Crystal, Symmetry, Method, Electron band mass [m_0]
Rb2PbP4O12, I-4, r2SCAN, 1.80